Simulation summary

crystal	symmetry	functional	remark	result	measured
InGa3As2Sb2	Cmm2	DFT (PBE)	doubtful	Hill shear modulus 27.47 GPa; isotropic Young's modulus in the Voigt–Reuss–Hill (VRH) scheme 69.24 GPa; Hill-averaged Poisson ratio 0.260; empirically estimated Vickers hardness 4.149 GPa; polycrystalline longitudinal sound velocity 4.016 km s⁻¹; polycrystalline transverse sound velocity 2.287 km s⁻¹	-
NbMoCN	P3m1	DFT (PBEsol)	-	density of electronic states g(E) within roughly 0.2 eV on either side of the Fermi level 0.190 states/eV per atom; average Fermi velocity 3.587 10⁵ m/s	-
fluorite-type In<sub>2</sub>Pt	-	DFT (PBEsol)	-	heat of formation -0.48 eV atom⁻¹	-
Tl	P6<sub>3</sub>/mmc	PET-OMat-S (machine-learned potential)	-	Hill shear modulus 2.49 GPa; isotropic Young's modulus in the Voigt–Reuss–Hill (VRH) scheme 7.27 GPa; C<sub>11</sub> 30.39 GPa; C<sub>12</sub> 26.40 GPa; C<sub>13</sub> 25.84 GPa; C<sub>33</sub> 36.60 GPa	shear modulus 2.67 GPa, Young's modulus 8.27 GPa, C11 40.8 GPa (single crystal, 300 K), C12 35.4 GPa (alpha, hcp, single crystal, 295 K, adiabatic), C13 29 GPa (hexagonal, single crystal, 298 K, adiabatic), C33 54.9 GPa (α-Tl, hcp)